First-principles data

Compound; Symmetry; Case; Method; Remark; Result
monoclinic As2Te3; -; Na_{As} defect, on the 4i site with 3 Te neighbours at a mean 2.66 Å; HSE06; "a lower state may be missing; a further charge may be stable; this method missed its lab check"; "highest stable charge 0.00 e; lowest stable charge -2 e"
hexagonal CdSe; -; C_{Se} defect; r2SCAN+rVV10 with HSE06 band edges; a charge may not be stable; "highest stable charge 3 e; lowest stable charge -2 e"
FeSi-type RuSi; P213; interstitial As; DD-RSH-CAM; "a lower state may be missing; the guest may have taken a host atom's site; this method missed its lab check"; "highest stable charge 1 e; lowest stable charge 0.00 e"
CaF2; Fm-3m; interstitial Ru; r2SCAN with HSE06 band edges; "a lower state may be missing; a further charge may be stable; the carriers may be the host's own; a charge may not be stable"; highest stable charge 4 e
α-Ga2O3; R-3c; Bi on Ga's site; r2SCAN with HSE06 band edges; a further charge may be stable; "highest stable charge 2 e; lowest stable charge 0.00 e"
O2Zr; P4_2/nmc; Ir_{Zr} defect; DD-RSH-CAM; a further charge may be stable; "highest stable charge 7 e; lowest stable charge -3 e"
AsGeSe; Pnna; Cl_{i} defect; HSE06; "a lower state may be missing; this method missed its lab check"; "highest stable charge 1 e; lowest stable charge -1 e"
β-Si3N4; P63/m; H on N's site, on the 2c site with 3 Si neighbours at a mean 1.73 Å; r2SCAN with HSE06 band edges; -; "highest stable charge 2 e; lowest stable charge -2 e"
BN; F-43m; W_{i} defect; HSE06; "a lower state may be missing; this method missed its lab check"; "highest stable charge 3 e; lowest stable charge -2 e"
rutile O2Ti; P4_2/mnm; Co_{i} defect; r2SCAN with HSE06 band edges; "a lower state may be missing; a further charge may be stable"; "highest stable charge 4 e; lowest stable charge 0.00 e"
sphalerite SeZn; -; B_{Se} defect; r2SCAN with HSE06 band edges; -; "highest stable charge 1 e; lowest stable charge -2 e"
ZnInGaO4; No. 160; K dopant on a Zn site; r2SCAN with HSE06 band edges; "a further charge may be stable; this method missed its lab check"; "highest stable charge 0.00 e; lowest stable charge -1 e"
HfO4Zr; P2_1; N_{O} defect, an ordered alloy, on the 2a site with 2 Zr + 1 Hf + 1 O neighbours at a mean 2.21 Å; r2SCAN with HSE06 band edges; "a further charge may be stable; a charge may not be stable; the carriers may be the host's own; this method missed its lab check"; highest stable charge 5 e
B-O5Ta2; -; vanadium at the Ta position; r2SCAN with HSE06 band edges; "a further charge may be stable; this method missed its lab check"; "highest stable charge 0.00 e; lowest stable charge -3 e"
1T-HfS2; P-3m1; P_{i} defect; r2SCAN+rVV10 with HSE06 band edges; "a lower state may be missing; the guest may have taken a host atom's site; a further charge may be stable"; highest stable charge 3 e
α-quartz GeO2; P3_121; As_{i} defect; DD-RSH-CAM; "a lower state may be missing; the carriers may be the host's own; a charge may not be stable; a further charge may be stable; this method missed its lab check"; highest stable charge 5 e
cubic SZn; -; Sb_{S} defect; DD-RSH-CAM; "a further charge may be stable; this method missed its lab check"; "highest stable charge 3 e; lowest stable charge -1 e"
B-Nb2O5; C2/c; As_{i} defect; DD-RSH-CAM; "a lower state may be missing; this method missed its lab check"; "highest stable charge 5 e; lowest stable charge -1 e"
zinc-blende GeSi; -; P_{Ge} defect; HSE06; "a further charge may be stable; this method missed its lab check"; "highest stable charge 1 e; lowest stable charge 0.00 e"
3C-SiC; F-43m; Y on Si's site; r2SCAN with HSE06 band edges; "a further charge may be stable; this method missed its lab check"; "highest stable charge 1 e; lowest stable charge -1 e"
zinc-blende AlAs; F-43m; Fe_{i} defect; HSE06; "a lower state may be missing; this method missed its lab check"; "highest stable charge 2 e; lowest stable charge 0.00 e"
diamond (C); -; substitutional vanadium impurity; r2SCAN with HSE06 band edges; this method missed its lab check; "highest stable charge 1 e; lowest stable charge -1 e"
cubic O3SrTi; -; As_{O} defect; DD-RSH-CAM; "a further charge may be stable; this method missed its lab check"; "highest stable charge 5 e; lowest stable charge -1 e"
Mn on Zr's site in free-standing monolayer 1T-ZrS2; -; -; HSE06; -; "highest stable charge 2 e; lowest stable charge -2 e"